At the PBEsol ΔSCF on r²SCAN+rVV10 geometries level, a surface Ta atom (bonded to 2 H and 10 Ta; level with the adsorbate-free surface's top heavy atom; one of 3 alike) beside reacted trisilylamine (split into H3NSi3 (on Ta) and 6 × H (on Ta)) on adsorbate-free Ta (110) facet (0.81 nm⁻² coverage) (remark: its lab check passed, but had no case like this; other products may be lower) shows an EB(Ta 4f7/2) (EF = 0, calibrated to one experimental line) of 21.97 eV and a Ta 4f7/2 BE shift from the substrate signal of 0.41 eV.